First-principles data

| crystal | space group | system | method | remark | mean phonon-defect scattering rate τ⁻¹ at a frequency of 2 THz [ns⁻¹] | mean phonon-defect scattering rate τ⁻¹ at a frequency of 3 THz [ns⁻¹] | mean phonon-defect scattering rate τ⁻¹ at a frequency of 4 THz [ns⁻¹] | mean phonon-defect scattering rate τ⁻¹ at a frequency of 6 THz [ns⁻¹] | mean phonon-defect scattering rate τ⁻¹ at a frequency of 8 THz [ns⁻¹] | mean phonon-defect scattering rate τ⁻¹ at a frequency of 12 THz [ns⁻¹] |
|---|---|---|---|---|---|---|---|---|---|---|
| 4H-SiC | P63mc | O on C's site, 4H polytype, hexagonal (h) C site, neutral, O relaxed off the site, 1e20 defects/cm³ | r2SCAN + T-matrix and Boltzmann transport | this method missed its lab check; rough, as a distortion around the defect is nearly unstable | 19 | 460 | 58 | 100 | 110 | 97 |